Simulation summary

Task: estimate the r²SCAN result for the (001) surface of La2PdPt (Amm2) (ending in La over Pd and, on the other side, ending in La over Pt).
Answer: average surface energy 0.79 J/m2 and half the trace of the mean surface stress tensor (tensile positive) 1.6 N/m

Task: estimate the r²SCAN result for a dilute W solute in rock-salt TaC (Fm-3m) (remark: it replaces Ta; with a chemical potential of -1.38 eV for the replaced atom).
Answer: solution energy E_sol (elemental solute reference) 0.46 eV

Task: estimate the r²SCAN with HSE06 band edges result for interstitial N in tetragonal BeCN2 (No. 122).
Answer: triple acceptor level (2-/3-) above Ev 5.50 eV and triple acceptor level (2-/3-) below Ec 0.30 eV

Task: estimate the r²SCAN with HSE06 band edges result for O at the S position in rhombohedral Au3SbS3 (No. 161) (in the growth that favours it most) (remark: further charges may be stable).
Answer: energy of formation for net charge +2 with the electron chemical potential at the VBM 2.19 eV, energy of formation for net charge 0 with the electron chemical potential at the VBM 1.35 eV and energy of formation for net charge -2 with the electron chemical potential at the VBM 5.29 eV

Task: estimate the r²SCAN result for a F–Y defect pair (F_O–Y_Hf) in hafnon (HfSiO4) (remark: the host may rearrange around F_O–Y_Hf(-2)).
Answer: transition level (0/2-) above Ev 5.01 eV

Task: estimate the r²SCAN result for tetragonal FeAl3(101) surface (No. 136) (top layer half a plane of Al, then Al and Al, from the bulk band edges).
Answer: valence band maximum below the vacuum level 4.18 eV

Task: estimate the HSE result for Fe at the In position in cubic ordered InAs0.875P0.125 (No. 216) (site 16e at 0.62 0.62 0.62).
Answer: acceptor level (0/1-) above Ev 0.30 eV and acceptor level (0/1-) below Ec 0.23 eV

Q: What does r²SCAN give for monoclinic Sc2Cr4Al3C3(20-1) surface (No. 15) (top layer Cr, then C and Cr)?
A: The work function Φ is 3.86 eV.

Task: estimate the r²SCAN result for triclinic KSb2(PO4)(SO4)2(010) surface (No. 2) (top layer half a plane of O, then half a plane of O and OS, from the bulk band edges).
Answer: EA 3.08 eV

Q: What does r²SCAN give for orthorhombic Rh6GaAl5(021) surface (No. 65) (top layer half a plane of Rh, then Ga and, on the other side, top layer half a plane of Rh, then Al, Rh, Al, Rh, Al, Rh, Al, Rh and Al)?
A: The average surface energy is 2.24 J/m2 and the half the trace of the mean surface stress tensor (tensile positive) is 2.3 N/m.

Task: estimate the r²SCAN result for the (110) surface of ZnSO4 (Pnma) (ending in O over O and O, from the bulk band edges).
Answer: valence band maximum below the vacuum level 7.98 eV

Task: estimate the r²SCAN+U result for dolomite-type MnSn(BO3)2(01-12) surface (top layer half a plane of O, then half a plane of B2O2, half a plane of O and MnSn, from the bulk band edges).
Answer: valence band maximum below the vacuum level 7.11 eV